{"compound": "CrIr3", "space_group": "Pm-3m", "system": "(111)-oriented surface", "method": "DFT-r2SCAN", "work function [eV]": 5.2}
{"compound": "Sm2Ru5Ga9", "space_group": "I4/mmm", "system": "(102)-oriented surface", "method": "DFT-r2SCAN", "work function [eV]": 4.3}
{"compound": "NiRh3Zn4", "space_group": "P4/mmm", "system": "(104) surface, no spin", "method": "DFT-r2SCAN", "work function [eV]": 4.8}
{"compound": "MnNb3S6", "space_group": "P6322", "system": "(0001)-oriented surface", "method": "r²SCAN+rVV10", "work function [eV]": 4.1}
{"compound": "CaAuBi", "space_group": "F-43m", "system": "(100) surface", "method": "DFT-r2SCAN", "work function [eV]": 3.6}
{"compound": "BaCu5As3", "space_group": "Cmcm", "system": "(021)-oriented surface", "method": "DFT-r2SCAN", "work function [eV]": 4.6}
{"compound": "Nd3Bi7", "space_group": "Immm", "system": "(013)-oriented surface", "method": "r²SCAN+rVV10", "work function [eV]": 4.0}
{"compound": "FeCo5Ga2", "space_group": "P4/mmm", "system": "(111)-oriented surface", "method": "DFT-r2SCAN", "work function [eV]": 4.4}
{"compound": "MgPt7", "space_group": "Fm-3m", "system": "(110)-oriented surface", "method": "DFT-r2SCAN", "work function [eV]": 5.0}
{"compound": "Nb5Ge3", "space_group": "I4/mcm", "system": "(411)-oriented surface", "method": "DFT-r2SCAN", "work function [eV]": 4.0}
{"compound": "MgPd4H4", "space_group": "I4/m", "system": "(121)-oriented surface", "method": "DFT-r2SCAN", "work function [eV]": 4.8}
{"compound": "Co2AlGe", "space_group": "Fm-3m", "system": "(211)-oriented surface", "method": "DFT-r2SCAN", "work function [eV]": 4.5}
{"compound": "Ta2V3C4", "space_group": "C2/m", "system": "(31-2)-oriented surface", "method": "DFT-r2SCAN", "work function [eV]": 4.0}
{"compound": "ScPd2B", "space_group": "P6222", "system": "(11-22)-oriented surface", "method": "DFT-r2SCAN", "work function [eV]": 4.3}
{"compound": "Fe2MoAl", "space_group": "Fm-3m", "system": "(110)-oriented surface", "method": "DFT-r2SCAN", "work function [eV]": 4.7}
{"compound": "Mn3Fe", "space_group": "Immm", "system": "(100) surface", "method": "DFT-r2SCAN", "work function [eV]": 3.8}